DFT results

* triclinic bismuth orthotantalate: optB88-vdW (remark: doubtful: it includes the strain energy of another functional's geometry) formation energy -2.51 eV/atom
* KTl<sub>2</sub>TaSe<sub>4</sub> (I-42m, No. 121): mBEEF (remark: doubtful: it includes the strain energy of another functional's geometry) formation energy -0.83 eV/atom
* ordered IrRhZnAl<sub>0.25</sub>In<sub>0.75</sub> (P-43m, No. 215): r2SCAN formation energy -0.41 eV/atom
* NbRh<sub>5</sub>In<sub>4</sub> (P4/mmm, No. 123): MACE-MPA-0 (machine-learned potential) formation energy -0.42 eV/atom
* Ti<sub>4</sub>NO (I4<sub>1</sub>md, No. 109): r2SCAN formation energy -1.71 eV/atom
* Sc<sub>2</sub>N (P6<sub>3</sub>mc, No. 186): PET-OMAD-S (machine-learned potential) formation energy -1.42 eV/atom
* MgBeCd<sub>2</sub>Te<sub>4</sub> (Cm, No. 8): r2SCAN formation energy -0.62 eV/atom
* InGeTe<sub>3</sub> (R-3, No. 148), freestanding sheet, 1 layer: rVV10 formation energy -0.06 eV/atom
* ordered In<sub>0.875</sub>Al<sub>0.125</sub>P<sub>0.5</sub>As<sub>0.5</sub> (Pm, No. 6): r2SCAN formation energy -0.40 eV/atom
* VGa4 (Im-3m): PBEsol formation energy -0.07 eV/atom
* Rb2SrZn2S4 (C2/m): PBEsol formation energy -1.26 eV/atom
* ordered Ba<sub>0.5</sub>Sr<sub>1.5</sub>SH<sub>2</sub> (Cm, No. 8): r2SCAN-L formation energy -1.31 eV/atom
* NbNiSi (Pnma, No. 62): SevenNet-0 (machine-learned potential) formation energy -0.74 eV/atom
* CsCO<sub>3</sub> (R-3c, No. 167): MACE-MPA-0 (machine-learned potential) (remark: doubtful: it relaxed to a cell whose proportions differ from the given one's by over 8%) formation energy -1.61 eV/atom
* ordered Ta<sub>0.5</sub>Nb<sub>0.5</sub>Co (P2<sub>1</sub>/m, No. 11): MACE-MPA-0 (machine-learned potential) formation energy -0.19 eV/atom
* N2SI2 (P21/c), sheet, 1 layer: rev-vdW-DF2 formation energy 0.50 eV/atom
* AgBS<sub>2</sub> (R3c, No. 161): PET-MAD-S 1.6 (machine-learned potential) formation energy -0.40 eV/atom
* Ti<sub>3</sub>Ir<sub>2</sub>RhIn<sub>3</sub> (P-62m, No. 189): PET-MAD-S 1.6 (machine-learned potential) formation energy -0.57 eV/atom
* SrAgAl6 (P4/mmm): rMS-RPBEl formation energy -0.16 eV/atom
* FePd<sub>4</sub> (I4/m, No. 87): r2SCAN+rVV10 formation energy -0.13 eV/atom
* β-trilithium tantalate: vdW-DF (remark: doubtful: it includes the strain energy of another functional's geometry) formation energy -2.70 eV/atom
* MgRh2In (Cmcm): r2SCAN formation energy -0.59 eV/atom
* Lu4SO7 (Cm): PBEsol formation energy -2.65 eV/atom
* Sc<sub>4</sub>Au<sub>3</sub>Ge (R-3m, No. 166): r2SCAN+SOC (remark: doubtful: it includes the strain energy of another functional's geometry) formation energy -0.87 eV/atom